First-principles data

formula	symmetry	theory	result
tetragonal Nb7Mo	P4/mmm	r²SCAN	density of states within about 0.2 eV of the Fermi energy 1.259 states/eV per atom
cubic NbPt3	Pm-3m	optB88-vdW	density of states within about 0.2 eV of the Fermi energy 1.396 states/eV per atom; average Fermi velocity 2.449 10⁵ m/s; Hill shear modulus 78.24 GPa; polycrystalline Young's modulus (Hill) 212.7 GPa; elastic constant C11 342.4 GPa; elastic constant C12 206.2 GPa